Ba$_3$Sc$_2$ZrO$_9$ (#164) by rMS-RPBEl (remark: doubtful: it includes the strain energy of another functional's geometry) -> enthalpy of formation -2.8 eV atom⁻¹
NaSrLaBr6 (P3) by MACE-MPA-0 (machine-learned potential) -> enthalpy of formation -2.1 eV atom⁻¹
CdGa$_2$SnAs$_4$ (#121) by PET-MAD-S 1.6 (machine-learned potential) -> enthalpy of formation -0.3 eV atom⁻¹
double perovskite Ba$_2$ScNbO$_6$ by BEEF-vdW -> enthalpy of formation -3.2 eV atom⁻¹
In3SbAs2 (I-4m2) by DFT-r2SCAN -> enthalpy of formation -0.3 eV atom⁻¹
Ga$_2$BSb$_3$ (#156) by DFT-PBEsol -> enthalpy of formation 0.2 eV atom⁻¹
MoW$_2$Ru$_9$ (#164) by DFT-HSE06 -> enthalpy of formation 0.0 eV atom⁻¹
Nb$_4$N$_3$ (#166) by PET-MAD-S 1.6 (machine-learned potential) -> enthalpy of formation -1.0 eV atom⁻¹
TiTa2Nb5 (I4/mmm) by r2SCAN+SOC -> enthalpy of formation 0.0 eV atom⁻¹
WCr$_2$ (#227) by optB86b-vdW -> enthalpy of formation 0.1 eV atom⁻¹
CaPt$_3$P (#99) by DFT-r2SCAN -> enthalpy of formation -1.0 eV atom⁻¹
Pb2TeCl2 (P-3m1) by DFT (LDA) -> enthalpy of formation -1.1 eV atom⁻¹
Cd$_3$ZnSe$_4$ (#121) by DFT-PBEsol -> enthalpy of formation -0.6 eV atom⁻¹
CuSbS4 (C2/c) by rVV10 -> enthalpy of formation 0.0 eV atom⁻¹
ZnF$_2$ (#166) by RPA@r2SCAN (remark: doubtful: it includes the strain energy of another functional's geometry) -> enthalpy of formation -2.5 eV atom⁻¹; vs experiment: ZnF2 (P42/mnm): formation enthalpy -764.4 kJ/mol (298 K, fluorine bomb calorimetry)
TaPd$_2$ (#71) by SCAN+rVV10 (remark: doubtful: it includes the strain energy of another functional's geometry) -> enthalpy of formation -0.5 eV atom⁻¹
SrCaFe$_4$Ge$_4$ (#65) by DFT-r2SCAN -> enthalpy of formation -0.3 eV atom⁻¹
NbSiBi (P4/nmm) by BLYP -> enthalpy of formation 0.0 eV atom⁻¹
HfTiSe$_4$ (#31) by DFT-PBEsol -> enthalpy of formation -1.0 eV atom⁻¹
YNiInSi$_2$ (#119) by optB86b-vdW -> enthalpy of formation -0.4 eV atom⁻¹
Ba$_2$AuP (#166) by DFT-r2SCAN -> enthalpy of formation -1.1 eV atom⁻¹
SrRhSi$_3$ (#107) by DFT-HSE06 -> enthalpy of formation -0.7 eV atom⁻¹
CrIrSe (#63) by vdW-DF2 -> enthalpy of formation -0.3 eV atom⁻¹
In$_4$NSb$_3$ (#156) by vdW-DF -> enthalpy of formation 0.1 eV atom⁻¹